crystal  system  method  remark  result
amorphous mixed oxide of indium, gallium and zinc in the atomic proportions 3:2:1  Ga atom (neighbours O at 1.83, 1.91, 1.94 and 2.23 Å; H at 1.63 Å; nearest metal In at 2.84 Å; 1.63 Å from the defect) at an O vacancy holding one H (charge -1; as H on metal; the missing O was bonded to 2 In, 1 Ga and 1 Zn; nearest metals Ga at 1.9 Å, Zn at 2.1 Å, In at 2.2 Å, In at 2.4 Å and In at 3.6 Å)  LAK on r2SCAN geometries  such values missed their lab check; a learned potential made the glass; it may ionize in a larger cell; metals trap two of the electrons, and in HSE06 such forms are almost never as stable as charge +1  C_Q(⁷¹Ga) -24.4 MHz; EFG tensor asymmetry 0.61
bare GaN(10-10) surface  surface Ga atom (bonded to 3 N, and to F of the adsorbate; 0.2 Å above the adsorbate-free surface's top heavy atom; one of 3 alike) beside reacted NF3 (split into N2 (with N from the slab, on Ga) and 3 × F (on Ga)), adsorbed at an areal density of 1.01/nm²  HSE06 ΔSCF on r2SCAN+rVV10 geometries  its lab check passed, but had no case like this; its calibration, in a metal, may not carry over; other products may be lower  EB(Ga 2p3/2) (adsorbate-free surface E_vac = 0, calibrated to one experimental line) 1122.43 eV